Calculated properties

triclinic HgZn<sub>2</sub>S<sub>3</sub> in #1
functional: rVV10
remark: doubtful: the cell and its end members may not have kept one structure
alloy formation enthalpy from the P3221 parent compounds HgS and ZnS: 38.21 meV per atom